Simulation summary

Compound & System & Functional & Remark & Height of the +1/0 charge-state transition level above the valence band maximum of monoclinic HfO2 [eV] & (+1/0) charge-state transition energy measured downward from the bottom of the monoclinic HfO2 conduction band [eV] & E(+1/0) − E_V, with E_V of amorphous SiO2 [eV] & E_c − E(+1/0), amorphous SiO2 [eV] \\
\hline
interstitial H near the interface of monoclinic HfO2(001) on amorphous SiO2 & 3.4 Å into the amorphous SiO2 from interface 2, bonded to 1 O at charge +1, bonded to 1 Si at charge -1 & HSE06 & one site in one model; a metastable level; its depth differs with its charge; this method missed its lab check & 5.57 & 0.11 & 6.18 & 1.29 \\